First-principles data

two-atom system of uncharged V and La in free space, b = 0 trajectory on the lowest electronic state found, as a function of relative translational energy
functional: scalar-relativistic LDA
remark: not checked against measurements
classical turning point at 1 eV: 1.676 Å
classical turning point at 3 eV: 1.624 Å
classical turning point at 10 eV: 1.501 Å
classical turning point at 30 eV: 1.324 Å
classical turning point at 100 eV: 1.077 Å
classical turning point at 300 eV: 0.850 Å

an isolated pair of neutral Mn and Fe atoms, lowest electronic state found, head-on collision, by centre-of-mass energy
functional: scalar-relativistic PBE0
remark: not checked against measurements
classical turning point at 1000 eV: 0.512 Å
classical turning point at 3000 eV: 0.3547 Å

two-atom system of uncharged B and Pt in free space, b = 0 trajectory on the lowest electronic state found, as a function of relative translational energy
functional: scalar-relativistic r2SCAN
remark: not checked against measurements; lacks spin-orbit coupling, which matters here
classical turning point at 1 eV: 1.316 Å
classical turning point at 3 eV: 1.276 Å
classical turning point at 10 eV: 1.179 Å
classical turning point at 30 eV: 1.031 Å
classical turning point at 100 eV: 0.827 Å

two-atom system of uncharged F and Sc in free space, b = 0 trajectory on the lowest electronic state found, as a function of relative translational energy
functional: scalar-relativistic PBE0
remark: not checked against measurements
classical turning point at 1000 eV: 0.376 Å
classical turning point at 3000 eV: 0.2308 Å